Computed values

[vdW-DF2] Sr2TiGeO6 (Fm-3m): calculated smallest direct gap = 2.810 eV
[GGA-PBEsol] Au2In3Sb (R3m), (0001) in-plane biaxial strain of -2.25%, no out-of-plane cell relaxation: density of states within about 0.2 eV of the Fermi level = 0.356 states/eV per atom, mean in-plane stress, positive in tension = -4.193 GPa
[r²SCAN] Pb3Cd3S2Se4 (P4mm), +0.8% biaxial strain in the (110) plane: lattice constant a = 4.216 Å, lattice constant c = 17.53 Å, density = 7.134 g/cm³, mean distance to the nearest neighbour = 2.788 Å, shortest distance from Pb to its first shell of neighbours = 2.812 Å, strain normal to the (110) plane = -0.208 %
[PBE+D3(BJ)] trigonal tellurium, biaxially strained by -1% in the (0001) plane: calculated band gap = 0.00 eV [measured: unstrained Te (P3121): band gap 0.34 eV (300 K)]
[DFT-LDA] ordered W0.5Mo0.5Se0.75Te1.25 (P3m1), -2% [0001] uniaxial strain: calculated smallest direct gap = 0.431 eV
[SCC-DFTB+LJ (tight binding)] C, sheet, +1.2% uniaxial strain in its plane, at right angles to a shortest lattice vector: lowest optical phonon at the zone centre (negative if imaginary) = 789.8 cm⁻¹
[HSE03] ordered W0.25Mo0.75O3 (Pm): calculated band gap = 2.38 eV
[MACE-MPA-0 (machine-learned potential)] LiCoF4 (P21/c), -1% [100] uniaxial strain (remark: not the ground state): lowest optical phonon at the zone centre (negative if imaginary) = 74.89 cm⁻¹